Simulation summary

We ran PBEsol on AlIn<sub>5</sub>Ga<sub>2</sub>N<sub>6</sub>As<sub>2</sub> [Imm2, No. 44] and found that its average distance from Al to its 3 nearest neighbors is 2.031 angstrom.
When Al<sub>2</sub>B<sub>3</sub>N<sub>2</sub>P<sub>3</sub> [Cm, No. 8] is calculated with LDA, the average distance from Al to its 3 nearest neighbors is 2.154 angstrom.